Calculated properties

| formula | space group | theory | mean atomic volume [Å³/atom] |
|---|---|---|---|
| Cl10Gd6Ru | P-1 | r2SCAN+rVV10 | 27.8 |
| Bi3Pd | Im-3 | r2SCAN+rVV10 | 29.7 |